DFT-r2SCAN predicts that Si diffusion along the Σ11 (332)[1-10] symmetric tilt grain boundary in bcc W (remark: this method missed its lab check) has an E(substitutional Si) − E(most stable Si state there) of 0.00 eV, a substitutional silicon–tungsten vacancy pair energy relative to the most stable silicon state there of 1.36 eV and an energy of the Si interstitial/interstitialcy relative to the lowest-energy Si configuration there of 0.60 eV.